DFT results

Crystal, System, Functional, Remark, "Number of contacts from film Zr to electrode Mo, normalized by interface area [per nm²]", Shortest contact distance between film Zr and electrode Mo atoms [Å], "Average Zr–Mo contact length (Zr in the film, Mo in the electrode) [Å]", "Number of contacts from film Hf to electrode Mo, normalized by interface area [per nm²]", Shortest contact distance between film Hf and electrode Mo atoms [Å], "Average Hf–Mo contact length (Hf in the film, Mo in the electrode) [Å]"
a shorted capacitor of polar (Pca21) Hf0.5Zr0.5O2 (001) between Mo(110) electrodes, "8 cation planes thick, ordered alloy, bcc Mo strained to fit the film, abrupt single-domain model, polarization counted from cubic fluorite, with 1/2 O removed and 1/2 F added for each outermost cation at its top interface, polarized toward the top interface, at the interface that the polarization points toward", r2SCAN+rVV10, not checked against measurements, 13.9, 2.76, 3.21, 13.9, 2.80, 3.25